Computed values

Compound; Space group; Method; Result
tetragonal Cu2BaAs2; I4/mmm, #139; r2SCAN; "mean Bader basin volume (Ba) 25.8 Å³; mean Bader basin volume (Cu) 14.2 Å³; mean Bader basin volume (As) 25.0 Å³"
trigonal Fe2AgKCl8; P-3m1, #164; r²SCAN+U+rVV10; "mean Bader basin volume (K) 22.7 Å³; mean Bader basin volume (Ag) 18.9 Å³; mean Bader basin volume (Fe) 11.2 Å³; mean Bader basin volume (Cl) 34.0 Å³"
monoclinic C7H6ClNS; P2_1/c, #14; r²SCAN+rVV10; "mean Bader basin volume (C) 10.3 Å³; mean Bader basin volume (H) 5.5 Å³; mean Bader basin volume (N) 16.2 Å³; mean Bader basin volume (S) 31.1 Å³; mean Bader basin volume (Cl) 31.5 Å³"
orthorhombic BaCsAsS4; Pnma, #62; r²SCAN+rVV10; "mean Bader basin volume (Cs) 36.9 Å³; mean Bader basin volume (Ba) 26.8 Å³; mean Bader basin volume (As) 13.6 Å³; mean Bader basin volume (S) 32.1 Å³"
BaRuRhAs2; I-4m2; r2SCAN; "mean Bader basin volume (Ba) 26.6 Å³; mean Bader basin volume (Ru) 18.3 Å³; mean Bader basin volume (Rh) 18.4 Å³; mean Bader basin volume (As) 22.1 Å³"
Sc5Pt6Sn; Immm; r2SCAN; "mean Bader basin volume (Sc) 9.9 Å³; mean Bader basin volume (Pt) 24.1 Å³; mean Bader basin volume (Sn) 18.9 Å³"
orthorhombic Al3YSrO7; Cmm2, #35; r2SCAN; "mean Bader basin volume (Sr) 16.9 Å³; mean Bader basin volume (Y) 13.1 Å³; mean Bader basin volume (Al) 3.5 Å³; mean Bader basin volume (O) 16.4 Å³"
tetragonal Pd5MgLaP2; P4/mmm, #123; r2SCAN; "mean Bader basin volume (La) 19.2 Å³; mean Bader basin volume (Mg) 5.7 Å³; mean Bader basin volume (Pd) 18.4 Å³; mean Bader basin volume (P) 15.7 Å³"
orthorhombic MnTa2; Cmcm, #63; r2SCAN; "mean Bader basin volume (Ta) 16.0 Å³; mean Bader basin volume (Mn) 14.4 Å³"
monoclinic Sc6C2O2N; C2/m, #12; r2SCAN; "mean Bader basin volume (Sc) 10.4 Å³; mean Bader basin volume (C) 16.6 Å³; mean Bader basin volume (O) 13.4 Å³; mean Bader basin volume (N) 14.5 Å³"
trigonal NiSbAsO6; P-31c, #163; r²SCAN+U; "mean Bader basin volume (Ni) 9.5 Å³; mean Bader basin volume (Sb) 8.9 Å³; mean Bader basin volume (As) 5.8 Å³; mean Bader basin volume (O) 11.8 Å³"
NiRh4Zn2Ge; P4/mmm; r2SCAN; "mean Bader basin volume (Ni) 10.6 Å³; mean Bader basin volume (Rh) 15.6 Å³; mean Bader basin volume (Zn) 10.1 Å³; mean Bader basin volume (Ge) 11.9 Å³"